Computed values

transition-state theory on ωB97M-V//r2SCAN+rVV10 gives the reaction O-AlMe2* + N2O → O-AlMe(OMe)* + N2 (oxidant's insertion; following O-H* + AlMe3 → O-AlMe2* + CH4; the grafted Al is bonded to one O and one OH of the surface) on hydroxylated alpha-Al₂O₃ (0001) surface with 15.3 bridging OH groups per square nanometre (1.37 nm² supercell) (remark: not checked against measurements) a log10 of the rate of crossing the barrier in s⁻¹ (from the gas at 1 Torr, per free site, 100 °C) of -18.6, a log10 of the rate of crossing the barrier in s⁻¹ (from the gas at 1 Torr, per free site, 200 °C) of -14.1, a log10 of the rate of crossing the barrier in s⁻¹ (from the gas at 1 Torr, per free site, 300 °C) of -11.2, a log10 of the rate of crossing the barrier in s⁻¹ (from the gas at 1 Torr, per free site, 400 °C) of -9.1, a log10 of the rate constant of crossing the barrier in s⁻¹ (from the adsorbed state, 100 °C) of -13.7 and a log10 of the rate constant of crossing the barrier in s⁻¹ (from the adsorbed state, 200 °C) of -8.3.

ωB97M-V/SMD//B3LYP-D4 gives the cleavage of the Sn–O bond by H₃PO₄ in water for the Sn(OH)₃-OSn(OH)₃ cluster model of SnO₂ (explicit solvation by 4 further H2O, 1 mol dm⁻³ etchant, mechanism in which the metal first coordinates the new ligand) (remark: this method missed its lab check; no saddle was found, so a constrained structure stands in for it; includes the metal's uptake of water; the metal may hold too few waters; forms with a further bridge, which can be much lower, were left out) a Gibbs energy of the second transition state relative to the separated reactants (Sn-O breaks, 25 °C) of -79.7 kJ/mol.

r2SCAN + T-matrix and Boltzmann transport predicts that a bromine dopant on a carbon site in 3C-SiC (+1 charge state, excluding phonon scattering by free carriers) (remark: this method missed its lab check on dopants that give free carriers; the defect's scattering is probably a little low; may not be converged in the phonon mesh) has a threshold defect concentration (lowering the lattice thermal conductivity at 300 K by 10%) of 1.9e+18 cm⁻³ and a threshold defect concentration (lowering the lattice thermal conductivity at 300 K by 50%) of 5.1e+19 cm⁻³.

r2SCAN+rVV10 gives a 5-layer stack of H-MoTe2 in AbA BcB AbA CaC AbA stacking (stacking sequence read from the bottom up, capital letters denote anions) (remark: not checked against measurements) a mean electrostatic potential at layer 5's atoms minus layer 4's (from the bottom) of -55.0 mV and an electron transfer upward from layer 4 to layer 5 of 1.64 ×10¹² cm⁻².

r²SCAN gives a CuInP2S6-type monolayer of CuLaP2S6 (in a form with the mobile ion in the middle plane, moved towards the other metal, on the polar form's lattice) (remark: not checked against measurements) an energy relative to the polar form of 266.88 meV per 10-atom cell.

r2SCAN with half a core hole predicts that an O atom (of a hydroxyl; neighbours In at 2.13 Å (which has 6 O), In at 2.19 Å (5 O), In at 2.30 Å (6 O); H at 1.000 Å; 1.0 Å from the defect) at interstitial H (charge +1; as a hydroxyl; nearest metals Ga at 2.5 Å, In at 2.6 Å, In at 2.6 Å, In at 2.9 Å and In at 2.9 Å) in amorphous indium-gallium oxide (1:2 In:Ga) (remark: such values missed their lab check; a learned potential made the glass; includes a lasting rearrangement of the glass) has a shift of the onset of the O K-edge absorption (relative to the same atom without the defect) of 1.78 eV and a shift of the centroid of the O K-edge absorption (relative to the same atom without the defect) of 1.86 eV.

DD-r2SCAN predicts that a vacancy of O in rutile GeO2 (space group P42/mnm) (net spin 0 μB at charge +2 and 1 μB at charge +1) (remark: one charge is never the lowest (negative U)) has a mass-weighted displacement ΔQ between the charge states (+2/+1) of 2.35 amu^½ Å and a largest displacement of an atom between the charge states (+2/+1) of 0.24 Å.

r2SCAN + T-matrix gives a sulfur substitutional in Si (+1 charge state with 1 unpaired e⁻) (remark: not checked against measurements; leaves out scattering by the defect's spin or reorientation) a lowest resonant phonon-scattering frequency (sharp or broad, from the scattering phase shifts) of 2.5 THz.

GGA-PBEsol predicts that the band of the symmetric C-H stretch of CH2 bonded to C and Zn (mixed with the antisymmetric C-H stretch of CH3 bonded to C; one mode per cell) at the reacting site after the step ZnEt2 → ZnEt* + Et* on bare Rh(111) (1.0 nm² cell) (remark: the product may have lower forms) has a mean length of the stretching bonds of 1.105 Å.

r2SCAN+rVV10 predicts that a shorted metal-ferroelectric-metal structure of Pca2_1 Hf₀.₅Zr₀.₅O₂(001) with Ti-terminated TiN(111) as top and bottom electrodes (8 cation planes thick, ordered alloy, rock-salt TiN strained to fit the film, abrupt single-domain model, polarization counted from cubic fluorite, with 1/2 H added for each outermost cation at its top interface, polarized toward the top interface, at the interface that the polarization points toward) (remark: not checked against measurements) has an areal density of contacts from the film's Zr to the electrode's Ti of 12.6 per nm², a shortest length of contacts from the film's Zr to the electrode's Ti of 2.84 Å, a mean length of contacts from the film's Zr to the electrode's Ti of 3.20 Å, an areal density of contacts from the film's Hf to the electrode's Ti of 12.6 per nm², a shortest length of contacts from the film's Hf to the electrode's Ti of 2.86 Å and a mean length of contacts from the film's Hf to the electrode's Ti of 3.26 Å.

HSE06 gives interstitial H near the Si(001)/SiO₂ interface (0.5 Å into the Si from interface 1, bonded to 2 Si at charge +1, bonded to 1 Si at charge -1) (remark: one site in one model; its depth differs with its charge; this method missed its lab check) an effective correlation energy U (charge 0) of 0.05 eV.

GGA-PBEsol predicts that diffusion of the Ti vacancy along the coincidence interface of C54 TiSi2(001) with Si-terminated 3C-SiC(111) (surface meshes matched 3:7, azimuthal rotation 10.7°, epitaxial strains in SiC of 1.6% and 1%, Miller indices for a < b < c) (remark: the same calculation in r2SCAN missed its lab check; an idealized interface) has a migration barrier (along [110]) of 3.26 eV, a migration barrier (in the plane, perpendicular to [110]) of 2.36 eV, a migration barrier in the easiest direction minus the bulk's of -1.49 eV and a migration barrier in the easiest direction minus the bulk's, plus the segregation energy of -3.46 eV.

HSE06 gives the sulfur–boron complex (S_O–B_Si) in low quartz (SiO₂) (charge +2, spin 1/2, about C1 symmetry, nucleus: S with 1 O at 1.58 Å and 1 Si at 2.36 Å, part of the defect and with the most spin) (remark: the isotropic part lacks core polarization) a principal ³³S hyperfine value (smallest in size) of -42.5 MHz, a principal ³³S hyperfine value (middle in size) of -49.3 MHz and a principal ³³S hyperfine value (largest in size) of 194 MHz.

HSE06 ΔSCF on r2SCAN+rVV10 geometries gives a Si atom (in Cl5Si2; bonded to 3 Cl and Si) of the adsorbed product of the step O-H* + Si2Cl6 → O-Si(SiCl3)Cl2* + HCl (SiCl3 = trichlorosilyl) on Si₀.₅Ge₀.₅(100) with OH and H coadsorbed at the Si and Ge sites, respectively, of every dimer, on alternate sides of the row (0.82 nm⁻² coverage) (remark: its lab check passed, but had no case like this; one random arrangement of the alloy; the product may have lower forms) a core-level Si 2p3/2 binding energy (from the vacuum level of the adsorbate-free surface, calibrated to one measured line) of 107.88 eV and a core-level Si 2p3/2 binding-energy shift (relative to the substrate's own line) of 4.14 eV.

binary-encounter-Bethe (BEB) theory on G0W0 levels//ωB97X-D3(BJ) predicts that gaseous SnF3Cl (name: chlorotrifluorotin) (remark: this method missed its lab check) has a peak total electron-impact ionization cross section of 9.24 Å².

RPBE on r2SCAN geometries gives an extra Mo atom in amorphous TiN (relaxed from the largest voids, mean over sites) (remark: the same calculation in r2SCAN missed its lab check; a learned potential made the glass; the glass settled further at some sites; an estimate, as the glass settled further at some sites; single hops understate the barrier to diffusion) a solution energy at the easiest hop's saddle (against bulk Mo) of 3.05 eV.